Computed values

Fe10SmSi2 (space group Immm)
functional: r2SCAN
shear modulus: 79 GPa
tensile modulus: 198 GPa